Simulation summary

* chalcopyrite AgGaSe2 in I-42d, Cu substituting for Ga, 1 in 8: r2SCAN+D4 (remark: doubtful: the moment doesn't fit the electron count, so bands are partly filled on this k-mesh) total magnetic moment per cell 1.192 μB, maximum local spin moment 0.206 μB
* InBiTe2 in R3m, Tl_In, 1 in 7: MACE-MPA-0 (machine-learned potential) substitution energy -0.30 eV